Calculated properties

Within constrained RPA (on r2SCAN's bands without spin), MgTiSeCl3 in P21/m is found to have a cRPA Hund's coupling J for the frontier d bands of 0.34 eV, an energy needed to transfer an electron from one ion to another, normalized by its orbitals' broadening from hopping of 0.93, a U/W (cRPA, frontier d bands) of 1.66 and a cRPA Hubbard U for the frontier d bands of 3.1 eV. terbium chromate(V) in No. 88 was studied in constrained RPA (on r2SCAN's bands without spin), where its cRPA Hund's coupling J for the frontier d bands equals 0.39 eV, its energy needed to transfer an electron from one ion to another, normalized by its orbitals' broadening from hopping equals 3.32, its U/W (cRPA, frontier d bands) equals 3.72 and its cRPA Hubbard U for the frontier d bands equals 3.2 eV.